DFT results

[WC] NaSnAs in P3m1: ΔHf = -0.3 eV per atom
[GGA-PBEsol] Na6Ga2As3P in Cm: ΔHf = -0.4 eV per atom
[HSE] Ba2Ca2SiGeTe8 in Pm: ΔHf = -1.1 eV per atom
[PBEsol+SOC] TaMo in Fd-3m: ΔHf = -0.1 eV per atom
[r2SCAN+rVV10] Sr2LaTaO6 in R-3: ΔHf = -3.4 eV per atom
[rMS-RPBEl] BaAg2PtAu in I4mm: ΔHf = -0.3 eV per atom
[DFT-LDA] MgZnSi2As4 in Pc: ΔHf = -0.2 eV per atom
[vdW-DF2] HfPtPd2 in P4/mmm: ΔHf = -0.9 eV per atom
[GGA-PBEsol] MgCdZr2Zn2 in Imma: ΔHf = -0.1 eV per atom
[DFT-LDA] TiMo3N4 in P-6m2: ΔHf = -1.1 eV per atom
[r2SCAN+D3(BJ)-ATM] Sr2SnO2S2 in C2/m (remark: doubtful: it includes the strain energy of another functional's geometry): ΔHf = -2.2 eV per atom
[WC] InGe in P4/mmm (remark: doubtful: it includes the strain energy of another functional's geometry): ΔHf = 0.2 eV per atom